1. Sc4Pd2ZnIn (space group R-3m, No. 166): r2SCAN Sc 3d partial density of states at the Fermi level per eV per Sc atom 0.74, Pd 4d partial density of states at the Fermi level per eV per Pd atom 0.26, Zn 3d partial density of states at the Fermi level per eV per Zn atom 0.010, In 5s partial density of states at the Fermi level per eV per In atom 0.033, In 5p partial density of states at the Fermi level per eV per In atom 0.41
2. ZrTiNi (space group P4/nmm, No. 129): r2SCAN plasma frequency 2.76 eV, rms Fermi velocity ⟨v_F²⟩^(1/2) 3.24 ×10⁵ m/s, λ × ρ0 23.7 ×10⁻¹⁶ Ω m², lowest plasma frequency ωp 2.56 eV, maximum plasma frequency 3.11 eV, product of resistivity and electron mean free path along the most favourable axis 20.1 ×10⁻¹⁶ Ω m²
3. Sc3GaO (space group C2/c): r2SCAN computed Eg 0.00 eV
4. Tl2MnInO6 (space group P1, No. 1): r2SCAN second-order elastic constant C44 49.8 GPa, second-order elastic constant C55 56.9 GPa, second-order elastic constant C66 64.6 GPa, second-order elastic constant C14 2.1 GPa, second-order elastic constant C15 -1.8 GPa, second-order elastic constant C16 15.6 GPa
5. ZrAl (space group Pbcm, No. 57): r2SCAN volume 19.6 A^3/atom
6. Cu2MnO4 (space group I41/amd, No. 141): r2SCAN + SOC magnetocrystalline anisotropy coefficient -0.51 MJ/m³, MAE -0.25 meV per magnetic atom
7. Mg2ZrIr (space group F-43m, No. 216): r2SCAN volume 17.8 A^3/atom
8. BiSb3Te6 (space group R3m): r2SCAN+rVV10 B/G ratio 1.54, P-wave velocity VP 2.92 km/s, shear-wave speed cs 1.72 km/s, Debye sound velocity vD 1.91 km/s, Debye characteristic temperature 177 K, theoretical minimum κL 0.34 W/m·K
9. YNi4As2 (space group P42/mnm, No. 136): r2SCAN intensity reflection coefficient at 450 nm 43 %, intensity reflection coefficient at 550 nm 47 %, intensity reflection coefficient at 633 nm 53 %, intensity reflection coefficient at 650 nm 53 %
10. Cs2Mg3NpF12 (space group R-3m, No. 166): r2SCAN volume 16.4 A^3/atom
11. ScZr5In3 (space group P63/mcm, No. 193): r2SCAN shortest Zr–In bond length 2.91 Å, nearest-neighbour Sc–Sc distance 3.04 Å, nearest-neighbour Zr–Zr distance 3.04 Å
12. La8SbP3Te4 (space group R-3m, No. 166): r2SCAN+rVV10 perceptual lightness L* 59, CIE 1976 a* coordinate -4, b* (CIELAB color) -3, colour coordinate C* (CIELAB) 5
13. AgAu2Zn2 (space group P4/mbm, No. 127): r2SCAN ΔEf -0.17 eV/atom
14. La3Ag6In5 (space group Immm, No. 71): r2SCAN width of the hyperbolic frequency range 0.00 eV, average interband ε₂ between 800 and 2500 nm 36
15. Ca2SnN2 (space group Cmce, No. 64): r2SCAN ratio of absorption cross-section to particle volume for a small sphere suspended in water at wavelengths of 400 to 700 nm 5.0 μm²/μm³, ratio of absorption cross-section to particle volume for a small sphere suspended in water at wavelengths of 700 to 1350 nm 11 μm²/μm³
16. Ti4GaAl3 (space group Pmmm): r2SCAN nearest-neighbour Ti–Ti distance 2.79 Å, nearest-neighbour Al–Al distance 2.80 Å, shortest Ga–Al bond length 2.81 Å
17. Sc5HfPd6 (space group Immm, No. 71): r2SCAN imaginary part of the interband dielectric function at 0.5 eV 16, imaginary part of the interband dielectric function at 0.75 eV 8.5, imaginary part of the interband dielectric function at 1 eV 14, imaginary part of the interband dielectric function at 1.25 eV 11, imaginary part of the interband dielectric function at 1.5 eV 7.5, imaginary part of the interband dielectric function at 2 eV 5.2
18. ScCrRh2 (space group P4/mmm, No. 123): r2SCAN scandium 3d occupation number per atom 1.8, occupied Sc 3d band center relative to the Fermi level -2.77 eV, chromium 3d occupation number per atom 4.8, occupied Cr 3d band center relative to the Fermi level -1.88 eV, rhodium 4d occupation number per atom 8.4, occupied Rh 4d band center relative to the Fermi level -2.71 eV
19. rocksalt MgO: r2SCAN me* (DOS) 0.37 m_e, effective conduction band density of states (300 K) 5.6e+18 cm⁻³, mh* 2.2 m_e, valence band DOS mass 5.0 m_e, Nv at 300 K 2.8e+20 cm⁻³, energy separation between the two highest valence bands 0.00 eV
20. AcMgH5 (space group Cmcm): r2SCAN computed hydrostatic deformation potential of the lowest direct gap (dE/d ln V) 0.77 eV, bulk modulus 63.8 GPa
21. Zr3Rh (space group Cmcm, No. 63): r2SCAN Zr 4d partial density of states at the Fermi level per eV per Zr atom 1.00, Rh 4d partial density of states at the Fermi level per eV per Rh atom 0.31
22. Li2AcInO4 (space group I-42m): r2SCAN ΔEf -2.43 eV/atom
23. Sr3Pt3Ga8 (space group C2/m, No. 12): r2SCAN Sr 4d partial density of states at the Fermi level per eV per Sr atom 0.29, Pt 5d partial density of states at the Fermi level per eV per Pt atom 0.19, Ga 4s partial density of states at the Fermi level per eV per Ga atom 0.043, Ga 4p partial density of states at the Fermi level per eV per Ga atom 0.28
24. Ca3VI8 (space group R-3m, No. 166): r2SCAN+U+rVV10 mean Bader atomic volume of calcium 14.4 Å³, mean Bader atomic volume of vanadium 14.0 Å³, mean Bader atomic volume of iodine 50.0 Å³